orthorhombic Cr₄AlB₄ (Immm) | DFT-PBEsol | mean linear thermal expansion coefficient at room temperature (full QHA, PBEsol) 6.3 ×10⁻⁶ K⁻¹ | proportion of the expansion from γ > 0 modes offset by γ < 0 modes at room temperature in PBEsol 0.0 %
orthorhombic Y₃Rh (Pnma) | r2SCAN+D4 | spin polarization of the current (negative for minority spin) -2 % | rms electron velocity at the Fermi level 2.06 10⁵ m/s | minimum plasma energy ħω_p over all directions 1.86 eV | Drude plasma energy (maximum over directions) 2.00 eV | resistivity–mean free path product 30.4 10⁻¹⁶ Ω m² | best-axis ρλ product 28.6 10⁻¹⁶ Ω m²
monoclinic NaCa₄Ta₃S₁₂ (P2₁/c), gap: HSE06, wavelength: 589, thickness: 500 | r2SCAN with independent particles and HSE06's gap | linear absorption coefficient at a wavelength of 589 nm 0.00 per μm
orthorhombic LiHgCd₂ (Cmcm) | DFT-r2SCAN | magnetic moment 0.00 μB per atom
BaPd3Te2 (P321) | rev-vdW-DF2 | magnetic moment 0.00 μB per atom
KAg2SbS4 (I-42m) | r2SCAN+rVV10 | ΔH_f -0.48 eV per atom
trigonal YBiCI₂ (P3m1) | DFT-HSE06 | calculated smallest valence-to-conduction band separation at the same k-point 2.20 eV
CdIn4Br6 (R32) | r2SCAN+rVV10 | crystal density 4.50 g cm⁻³ | cohesive energy 2.61 eV per atom
orthorhombic ThMoB₄ (Cmmm) | DFT-r2SCAN | crystal density 9.02 g cm⁻³ | energy above the convex hull of competing phases -21 meV per atom | cohesive energy 6.64 eV per atom | Fermi-level density of states 0.32 per eV per atom [experiment: density 9.05 g/cm³ (X-ray density, X-ray diffraction)]
tetragonal PdAuAl₄ (P4/mmm) | DFT-PBE | magnetic moment 0.00 μB per atom
cubic Er₃Tl (Pm3̄m) | DFT-r2SCAN | crystal density 10.73 g cm⁻³ | energy above the convex hull of competing phases 53 meV per atom | Fermi-level density of states 0.71 per eV per atom
rhombohedral CsPt₃Pb₄ (R3̄m) | r2SCAN, from the Fermi surface | directionally averaged Drude plasma energy 2.74 eV